## Ni8Fe3 (space group #12)
r2SCAN results
density: 8.86 g/cm³
energy above competing phases: 33 meV/atom
cohesive energy: 4.74 eV/atom
states at Fermi level: 0.81 per eV per atom

## tetragonal RuTa
r2SCAN results
magnetic moment: 0.00 μB/atom

## Ga2MnO2F4 (space group #136)
r2SCAN results
volume: 11.1 Å³/atom

## InSc4N3 (space group #194)
r2SCAN results
volume: 14.2 Å³/atom